crystal; space group; system; theory; remark; energy of formation [eV]
Zr₆AlO; R3̄; neutral aluminum vacancy, 32-atom simulation cell, with respect to the elemental phases; r2SCAN+D3(BJ)-ATM; -; 4.08
NaBa4B3N6; Im-3m; neutral N interstitial, 28-atom cell, from the pure elements; WC; doubtful: it includes the strain energy of another functional's geometry; 1.76
Sb₆S₂Se₂Te₅; P1̄; neutral antimony antisite on the selenium site, 30-atom simulation cell, with respect to the elemental phases; HSE06+D3(BJ); doubtful: it includes the strain energy of another functional's geometry; 1.00
SnSi9; I-4; neutral Si-on-Sn antisite, 40-atom cell, Sn-rich; GGA-PBEsol; -; -0.27
HfZrAs₂S₂; C2; neutral interstitial hydrogen, 30-atom simulation cell, with respect to the elemental phases; r²SCAN; -; 0.71
Sc5N4; R-3m; neutral Sc vacancy (site 3 of 3), 36-atom cell, N-rich; r²SCAN; -; 1.62
ScMnFe₄; F4̄3m; neutral iron antisite on the manganese site, 24-atom simulation cell, with respect to the elemental phases; GGA-PBEsol; -; -0.17
In3Al3P4Sb2; P1; neutral Sb interstitial, 48-atom cell, from the pure elements; HSE; doubtful: it includes the strain energy of another functional's geometry; 2.88
YIrZn; Cmcm; neutral Y-on-Zn antisite, 36-atom cell, from the pure elements; r²SCAN; -; 0.53
BaMg7Al5; Cm; neutral Mg vacancy (next to 6 Al, 1 Ba and 7 Mg), 26-atom cell, from the pure elements; r²SCAN; -; 1.01
SrPdF₆; R3̄; neutral strontium vacancy, 32-atom simulation cell, with respect to the elemental phases; WC; doubtful: it includes the strain energy of another functional's geometry; 12.90
Ni₆ZnSn; P6̄m2; neutral zinc antisite on the nickel site (site 1 of 2), 24-atom simulation cell, with respect to the elemental phases; r2SCAN+rVV10; doubtful: it includes the strain energy of another functional's geometry; -0.26
TaRh₂Ni; P4/mmm; neutral rhodium antisite on the tantalum site, 32-atom simulation cell, with respect to the elemental phases; r2SCAN+rVV10; doubtful: it includes the strain energy of another functional's geometry; 2.73
ZnCr₂Te₄; Fd3̄m; neutral zinc antisite on the chromium site, 28-atom simulation cell, with respect to the elemental phases; GGA-PBEsol; -; 0.13
TaBSe; R-3m; neutral Ta vacancy, 24-atom cell, from the pure elements; PET-MAD-S 1.6 (machine-learned potential); doubtful: it includes the strain energy of another functional's geometry; 4.16
Pd4Cu3As; I4/mmm; neutral Pd-on-Cu antisite (next to 1 As, 5 Cu and 8 Pd), 32-atom cell, from the pure elements; SevenNet-l3i5 (machine-learned potential); -; 0.16
Ba₂Pt₃AgSn₄; P4̄m2; neutral tin vacancy (site 3 of 3), 30-atom simulation cell, with respect to the elemental phases; PET-OMat-S (machine-learned potential); -; 1.18
Rh₃PtGa₂; P2/m; neutral interstitial oxygen, 24-atom simulation cell, with respect to the elemental phases; SCAN; doubtful: it includes the strain energy of another functional's geometry; 0.51
Pd₂Ge; I4/mmm; neutral palladium vacancy, in the palladium-rich limit, using a cell of 24 atoms; PET-MAD-S 1.6 (machine-learned potential); doubtful: it relaxed to a cell whose proportions differ from the given one's by over 8%; 1.40
TaW₄; I4/m; neutral tungsten vacancy, in the tantalum-rich limit, using a cell of 25 atoms; r²SCAN; -; 4.25
Sn₃Ge₅Se₅Te₃; Cm; neutral selenium vacancy (site 1 of 4), 32-atom simulation cell, with respect to the elemental phases; PET-OMAD-S (machine-learned potential); doubtful: it includes the strain energy of another functional's geometry; 2.04
V₃Rh₅; Amm2; neutral rhodium vacancy (site 3 of 3), in the rhodium-rich limit, using a cell of 32 atoms; LAK; doubtful: it includes the strain energy of another functional's geometry; 2.27
TiRh₄Al₃; P4/mmm; neutral titanium antisite on the aluminum site (site 2 of 3), 32-atom simulation cell, with respect to the elemental phases; OFR2; doubtful: it includes the strain energy of another functional's geometry; 0.90
K₂SrCr₂O₈; R3̄m; neutral strontium vacancy, 52-atom simulation cell, with respect to the elemental phases; r²SCAN; doubtful: the cell's symmetry or starting geometry may have kept it from a lower structure; 11.88